Simulation summary

Compound, Case, Method, Remark, Result
β-Si3N4(0001) with 6.0 NH2 and 6.0 NH per nm², "band of the C-C stretch of CH3 bonded to C (the 3rd highest in wavenumber of 3 such; 2 modes per cell) at the reacting site after the step N-H* + Mo(NtBu)2(NMe2)2 → N-Mo(NtBu)2(NMe2)* + HNMe2, 1.5 nm² cell", rev-vdW-DF2, such values missed their lab check in r2SCAN+rVV10; the product may have lower forms, intensity-weighted band centre (harmonic) 792 cm^-1
hydroxylated (101) face of α-cristobalite SiO2 with 4.9 OH nm⁻² present as single silanols, "band of the bend of CH bonded to two C and Mg (mixed with the C-C stretch of CH bonded to two C and Mg; the 2nd highest in wavenumber of 4 such; 2 modes per cell) at the reacting site after the step O-SiMe3* + MgCp2 → O-Mg(C5H5)* + Si(C5H5)Me3 (earlier: SiMe3(NMe2) binds at O-H and loses NMe2 as HNMe2), in-plane cell area of 1.6 nm²", r2SCAN+rVV10, such values missed their lab check in r2SCAN+rVV10; the product may have lower forms, intensity-weighted band centre (harmonic) 1023 cm^-1; ω_harm (D in place of H) 778 cm^-1
clean Cu(111), "band of the C-O stretch of CO bonded to three Cu (one mode per cell) at the reacting site after the step Mo(CO)6 → Mo(CO)5* + CO*, in-plane cell area of 0.9 nm²", r2SCAN+rVV10, such values missed their lab check in r2SCAN+rVV10; the product may have lower forms, harmonic vibrational frequency 1886 cm^-1
otherwise H-passivated (110) surface of Si, "band of the Ge-H stretch of GeH bonded to Ge and two Si (one mode per cell) at the reacting site after the step GeH4(g) → GeH3* + H* (at two bonded surface atoms (bare Ge and bare Ge)), in-plane cell area of 1.3 nm²", r2SCAN+rVV10, the product may have lower forms, harmonic vibrational frequency 2056 cm^-1; Morse estimate of the anharmonic vibrational wave number 1975 cm^-1; ω_harm (D in place of H) 1463 cm^-1